{"compound": "Sr2Au", "space_group": "Pnnm", "system": "under biaxial strain of +1.2% in the (010) plane", "method": "r²SCAN+SOC", "density of states within about 0.2 eV of the Fermi level [states/eV per atom]": 0.599, "energy relative to the unstrained cell [meV/atom]": 1.018, "mean in-plane stress, positive in tension [GPa]": 0.312}